First-principles data

Ti<sub>2</sub>AcLaO<sub>6</sub> in R32 was studied in DFT-r2SCAN, where its volume equals 12.6 Å³/atom. Within DFT-HSE06, K<sub>3</sub>SbSe<sub>3</sub> in R3m is found to have a formation energy of -1.00 eV/atom. Within DFT-r2SCAN, CuSi<sub>2</sub>O<sub>5</sub> in Imma is found to have a density of 2.13 g/cm³, an energy above competing phases of 55 meV/atom and a cohesive energy of 5.83 eV/atom. Within DFT-r2SCAN, Ni<sub>4</sub>Ti<sub>3</sub>Sb<sub>4</sub> in I-42m is found to have a net magnetic moment of 0.00 μB/atom. Within r2SCAN+D4, AsCl<sub>5</sub> in Pmmn is found to have a net magnetic moment of 0.00 μB/atom. Cu3VO4 in I-42m was studied in r2SCAN+U, where its formation energy equals -1.28 eV/atom. WNaSbO<sub>6</sub> in Pc was studied in DFT-r2SCAN, where its formation energy equals -1.98 eV/atom. FeNiKF<sub>6</sub> in F-43m was studied in r2SCAN+U, where its density equals 3.63 g/cm³ and its energy above competing phases equals 14 meV/atom. Within DFT-HSE06, Os<sub>2</sub>BaO<sub>6</sub> in P-31m is found to have a largest atomic moment of 1.33 μB and a magnetisation of 0.00 T. Cr<sub>2</sub>LiAsO<sub>6</sub> in R3 was studied in r2SCAN+U, where its volume equals 9.4 Å³/atom. Within DFT-r2SCAN, Ir<sub>2</sub>KSb<sub>2</sub> in I4/mmm is found to have a density of 8.73 g/cm³, an energy above competing phases of 5 meV/atom, a cohesive energy of 4.40 eV/atom and a states at Fermi level of 0.32 per eV per atom. Ta<sub>4</sub>Cs<sub>2</sub>O<sub>11</sub> in Imm2 was studied in DFT-r2SCAN, where its density equals 6.59 g/cm³ and its cohesive energy equals 6.72 eV/atom. AgHoSe<sub>2</sub> in P-42<sub>1</sub>m was studied in DFT-r2SCAN, where its formation energy equals -1.43 eV/atom. SnLuLi in F-43m was studied in DFT-r2SCAN, where its shear modulus equals 23.3 GPa and its Young's modulus equals 59 GPa. NbCr<sub>3</sub>O<sub>8</sub> in P2<sub>1</sub>/c was studied in r2SCAN+U, where its density equals 5.13 g/cm³ and its states at Fermi level equals 0.241 per eV per atom. Within rev-vdW-DF2, ThTe<sub>3</sub> in P2<sub>1</sub>/m is found to have a volume of 35.1 Å³/atom. Y2Co2Zn in Immm was studied in DFT-r2SCAN, where its formation energy equals -0.18 eV/atom. NaCaBe2F7 in Pna21 was studied in r2SCAN0, where its volume equals 12.2 Å³/atom. Fe<sub>2</sub>Mn<sub>3</sub>Cl<sub>12</sub> in R-3 was studied in r2SCAN+rVV10, where its volume equals 21.1 Å³/atom. PtNa<sub>2</sub>S<sub>2</sub> in Cmc2<sub>1</sub> was studied in r2SCAN+rVV10, where its density equals 5.16 g/cm³, its energy above competing phases equals -23 meV/atom and its cohesive energy equals 3.92 eV/atom. Bi<sub>2</sub>PdK<sub>2</sub> in Cmcm (no spin) was studied in DFT-PBE, where its formation energy equals -0.32 eV/atom. Within DFT-r2SCAN, ZnPdAs in P-62m is found to have a density of 8.23 g/cm³, an energy above competing phases of 335 meV/atom, a cohesive energy of 2.92 eV/atom and a states at Fermi level of 0.40 per eV per atom. Within DFT-r2SCAN, Cu<sub>2</sub>FeTi<sub>2</sub> in I4/mmm is found to have a formation energy of -0.17 eV/atom. Within DFT-r2SCAN, CsSrCl3 in Imma is found to have a volume of 35.7 Å³/atom.